compound & case & theory & remark & shift of the vacuum level by the adsorbate (relative to the adsorbate-free surface) [eV] \\
\hline
low-cristobalite SiO$_{2}$ (101) facet carrying trimethylsilyloxy groups at 2.4/nm² and OH at 2.4/nm² & reacted Sn(NMe2)4 (split into C4H12N2Sn (with no bond to the surface), C2H6N (on Si) and C3H9N (with CH3 from the slab, with no bond to the surface)), 0.61 nm⁻² coverage & r2SCAN on r2SCAN+rVV10 geometries & one of several forms of this termination; other products may be lower & -0.21 \\